crystal  space group  case  method  mean isomer shift δ with respect to InSb [mm/s]
Ca2Pd3PtSb4  #115  121Sb Mössbauer spectrum  DFT (r2SCAN)  0.34